Simulation summary

1. Sc3PtAu2In3 in P31m, cadmium at the gold position, sublattice concentration 1/6: PBEsol near-Fermi-level density of states (DOS, window half-width ≈ 0.4 eV) 0.470 states/eV per atom
2. SrTiPt2Al in I-4m2, tin at the aluminum position, sublattice concentration 1/5: OFR2 near-Fermi-level density of states (DOS, window half-width ≈ 0.4 eV) 0.868 states/eV per atom